Simulation summary

NaCdAs (space group Pnma) | GGA-PBE | density: 4.97 g/cm^3 | signed distance to the hull of all other phases (positive above): -86 meV per atom | energy of cohesion: 1.99 eV atom⁻¹ | density of states at the Fermi level: 0.00 per eV per atom
Tl$_6$ZrSi$_2$F$_{18}$ (space group P$\bar{3}$1m) | r²SCAN | density: 6.63 g/cm^3 | signed distance to the hull of all other phases (positive above): 10 meV per atom | energy of cohesion: 4.56 eV atom⁻¹